First-principles data

[DFT (PBEsol)] ordered PbZr0.5Ti0.5O3 [R3m], -0.8% biaxial strain in the (0001) plane: volume = 13.2 Å³/atom